According to LDA, Bi4InSe7 (space group #164) (+2% biaxial strain in the (0001) plane) (remark: doubtful: the average over energy may be far from the value at the Fermi level itself, and can even change the other way) has a N(E) within ~0.4 eV of E_F of 0.253 states/eV per atom.

At the PBEsol level, RuCoIr2Si2 (space group #156) shows a N(E) within ~0.4 eV of E_F of 0.743 states/eV per atom.

At the r²SCAN level, PdRu3V8 (space group #123) shows a N(E) within ~0.4 eV of E_F of 0.792 states/eV per atom, a DOS spin polarization near E_F of 11.31 % and a highest spin magnetic moment among all atomic sites of 1.195 Bohr magnetons.

At the r²SCAN level, Nb2Se5 (space group #51) shows a N(E) within ~0.4 eV of E_F of 0.665 states/eV per atom.

At the PBEsol level, AlSc3Cu2O8 (space group #166) shows a N(E) within ~0.4 eV of E_F of 0.571 states/eV per atom, a DOS spin polarization near E_F of -64.76 % and a highest spin magnetic moment among all atomic sites of 0.601 Bohr magnetons.

At the vdW-DF-C09 level, SrLi6Zn4 (space group P-6m2) shows a N(E) within ~0.4 eV of E_F of 0.482 states/eV per atom.

At the r²SCAN+D3(BJ) level, SnGeSeTe3 (space group #36) shows a N(E) within ~0.4 eV of E_F of 0.273 states/eV per atom.

At the rev-vdW-DF2 level, TaW3Se8 (space group Imm2) shows a N(E) within ~0.4 eV of E_F of 0.307 states/eV per atom.

According to r²SCAN+rVV10, C10H8Br2F2Sb2Ni (space group P-1) has a N(E) within ~0.4 eV of E_F of 0.060 states/eV per atom, a DOS spin polarization near E_F of -64.68 % and a highest spin magnetic moment among all atomic sites of 1.147 Bohr magnetons.

According to PBEsol, PdGaAu2Zr8 (space group #89) (on the lattice of Zr8Cu2GaPd) has a N(E) within ~0.4 eV of E_F of 1.117 states/eV per atom.

At the r²SCAN level, Ni2Sc2Ge3 (space group #63) (-1% biaxial strain in the (001) plane) shows a N(E) within ~0.4 eV of E_F of 0.433 states/eV per atom, an energy relative to the unstrained structure of 2.446 meV/atom and an average in-plane stress (σ_xx + σ_yy)/2 (tensile > 0) of -2.491 GPa.

According to MS-PBEl, Cu5MgS5Se (space group #156) (-0.75% biaxial strain in the (0001) plane) has a N(E) within ~0.4 eV of E_F of 0.681 states/eV per atom, an energy relative to the unstrained structure of 1.157 meV/atom and an average in-plane stress (σ_xx + σ_yy)/2 (tensile > 0) of -0.796 GPa.